First-principles data

1. single Xe atom on free-standing graphene, V6 vacancy (one missing hexagon): r²SCAN+rVV10 ΔZPE at the permeation transition state relative to the gas phase 0.010 eV